First-principles data

Tl2CrCl5 (space group P4/mmm, tetragonal) by r²SCAN+U+rVV10 -> max. atomic-sphere spin moment m_s 2.71 Bohr magnetons
Y4Co3Ni (space group Pmm2) by r2SCAN meta-GGA -> max. atomic-sphere spin moment m_s 1.50 Bohr magnetons
CsVHP3O10 (space group C2/c) by r²SCAN+U -> max. atomic-sphere spin moment m_s 1.56 Bohr magnetons, splitting between spin-up and spin-down bands averaged over the top 1 eV of filled states 0.015 eV, average spin splitting in the lowest 1 eV of unoccupied states 0.00 eV, energy of the lowest competing magnetic order relative to the lowest altermagnetic order 0.0 meV per magnetic atom
TiTaCo2Ir2Zn2 (space group P-4m2, tetragonal) by r2SCAN meta-GGA -> max. atomic-sphere spin moment m_s 1.36 Bohr magnetons, energy of the lowest competing magnetic order relative to the lowest altermagnetic order -3.6 meV per magnetic atom
Ti3FeAs2 (space group P-4m2, tetragonal) by r2SCAN meta-GGA -> max. atomic-sphere spin moment m_s 2.35 Bohr magnetons
Ba2Co(AsO4)2 (space group P-1, triclinic) by r²SCAN+U -> max. atomic-sphere spin moment m_s 2.59 Bohr magnetons
MnRh5B2 (space group Immm, orthorhombic) by r2SCAN meta-GGA -> max. atomic-sphere spin moment m_s 4.06 Bohr magnetons
ScCoNiAl (space group F-43m, cubic) by r2SCAN meta-GGA -> max. atomic-sphere spin moment m_s 1.34 Bohr magnetons
Ba2Cu2PuS5 (space group C2/m, monoclinic) by r2SCAN meta-GGA -> max. atomic-sphere spin moment m_s 4.18 Bohr magnetons
TaNi2Pt5 (space group Pbam, orthorhombic) by r2SCAN meta-GGA -> max. atomic-sphere spin moment m_s 0.57 Bohr magnetons, energy of the lowest competing magnetic order relative to the lowest altermagnetic order -18 meV per magnetic atom
Rb2Pd2NpTe4 (space group C2/m, monoclinic) by r²SCAN+rVV10 -> max. atomic-sphere spin moment m_s 3.49 Bohr magnetons
Sr3Cu2O5 (space group Immm, orthorhombic) by r2SCAN meta-GGA -> max. atomic-sphere spin moment m_s 0.47 Bohr magnetons
Rb3HgMn2Br9 (space group P-3m1) by r²SCAN+U+rVV10 -> max. atomic-sphere spin moment m_s 4.50 Bohr magnetons
ZrWCr (space group Imma, orthorhombic) by r2SCAN meta-GGA -> max. atomic-sphere spin moment m_s 1.84 Bohr magnetons, energy of the lowest competing magnetic order relative to the lowest altermagnetic order -17 meV per magnetic atom
Ba2Fe4CP3 (space group Amm2, orthorhombic) by r2SCAN meta-GGA -> max. atomic-sphere spin moment m_s 2.11 Bohr magnetons, energy of the lowest competing magnetic order relative to the lowest altermagnetic order -49 meV per magnetic atom
ordered Hf0.5Ti0.5CoCuAl (space group P-4m2, tetragonal) by r2SCAN meta-GGA -> max. atomic-sphere spin moment m_s 1.36 Bohr magnetons, energy of the lowest competing magnetic order relative to the lowest altermagnetic order -48 meV per magnetic atom